Calculated properties

Formula & Space group & Case & Theory & Remark & Result & experiment \\
\hline
tetragonal Ba5 Br2 Nb1 O9 Sc2 & P4mm & - & r2SCAN+rVV10 & - & volume 18 Å3/atom & - \\
orthorhombic Ca1 Mg1 N1 O3 P1 & Pnma & - & HSE06 & - & computed minimum direct band gap 5.65 eV & - \\
monoclinic Cu7 Hf1 N16 Ta7 Tc1 & C2/m & - & r²SCAN & - & net magnetic moment μ 0.0 μB/atom & - \\
monoclinic Cl3 Ga1 Ni12 Te20 & C2/m & - & r2SCAN+rVV10 & - & net magnetic moment μ 0.0 μB/atom & - \\
monoclinic Ge1 Pt1 Sn1 & P2$_{1}$ & - & r²SCAN & - & volume 21 Å3/atom & - \\
monoclinic Ga1 Rb1 Se3 & P2$_{1}$/c & - & r2SCAN+rVV10 & - & Debye sound velocity 1.25 km/s; fastest elastic wave speed in any crystal direction 2.70 km/s; min. single-crystal sound speed (all directions) 0.50 km/s; polycrystalline acoustic impedance 9.9 MRayl; minimum lattice thermal conductivity at room temperature (Cahill model) 0.26 W/mK & - \\
FeSi & C2/m & - & r²SCAN & - & theoretical density 5.69 g/cm3; E$_{compound}$ − E$_{competing}$ phases 116 meV per atom; atomisation energy per atom 4.83 eV atom⁻¹; density of states at the Fermi level 0.34 per eV per atom & FeSi (P213): density = 6.17 g/cm³ \\
hexagonal Cl1 Mg1 Sc4 & P-6m2 & face: (0 0 1) & r2SCAN+rVV10 & - & weighted surface energy of the Wulff shape 0.88 J/m2; proportion of the equilibrium particle surface occupied by the dominant facet type 40 %; equilibrium morphology flatness 1.87; elongation of the Wulff polyhedron 1; sphericity of the Wulff shape 0.87; formation energy at a particle size of 5 nm -0.322 eV atom⁻¹ & - \\
monoclinic Al1 Dy2 O6 Sc1 & P2$_{1}$/c & - & DD-RSH-CAM & 4f levels left out & computed bandgap energy 7.8 eV & - \\
tetragonal Ba1 Bi2 Tc10 Ti12 & P4/mmm & - & r²SCAN & - & theoretical density 7.91 g/cm3; E$_{compound}$ − E$_{competing}$ phases 0 meV per atom; atomisation energy per atom 5.58 eV atom⁻¹; density of states at the Fermi level 0.72 per eV per atom & - \\
WC-type ZrSe & P-6m2 & treated as non-magnetic & r²SCAN & - & volume 20 Å3/atom & - \\
tetragonal Na2 O5 Si2 & I4cm & - & HSE06 & - & computed bandgap energy 5.6 eV & - \\
hexagonal Co1 N2 W1 & P6$_{3}$/mmc & - & r²SCAN & - & volume 10 Å3/atom & - \\
LaNi2Zn3 & P6/mmm & (11-21) surface, no spin & r²SCAN & - & surface formation energy 1.3 J/m2 & - \\
Fe2Co4ZnAl & P4/mmm & (001) surface & r²SCAN & - & surface formation energy 2.3 J/m2 & - \\
W7Se22 & P1 & - & r2SCAN+rVV10 & - & volume 25 Å3/atom & - \\
monoclinic B3 C1 Hg1 K2 N2 & C2 & - & r2SCAN+rVV10 & - & volume 19 Å3/atom & - \\
tetragonal V1 Zn1 & P4/nmm & - & r²SCAN & - & theoretical density 6.89 g/cm3; E$_{compound}$ − E$_{competing}$ phases 122 meV per atom; atomisation energy per atom 3.04 eV atom⁻¹; density of states at the Fermi level 0.62 per eV per atom & - \\
tetragonal Co1 Fe1 Pt2 & P4/mmm & - & r2SCAN, with faces that a learned potential relaxed and DFT didn't & - & formation energy of a 5 nm nanoparticle from MLIP-relaxed slabs (no DFT relaxation) -0.027 eV atom⁻¹ & - \\
orthorhombic Pt1 Te2 Y2 & Pnma & - & r2SCAN+rVV10 & - & net magnetic moment μ 0.0 μB/atom & - \\
trigonal As2 Ba1 Cu2 Mg2 P2 Sr2 & P-3 & - & HSE06 & - & enthalpy of formation -1.0 eV atom⁻¹ & - \\
rhombohedral O12 P3 Sb1 Ti1 (0001) & R-3 & - & HSE06, as a correction to r2SCAN+U+rVV10 & about 1.1 eV more on a face of like energy & ionisation potential at the HSE06 level 9.39 eV; EA (HSE06, most stable surface) 4.47 eV & - \\
orthorhombic C3 Ga1 N1 Si3 & Amm2 & - & r²SCAN & - & net magnetic moment μ 0.0 μB/atom & - \\
RuIr3Zn12 & P-6m2 & (11-20) surface & r²SCAN & - & surface formation energy 1.2 J/m2 & - \\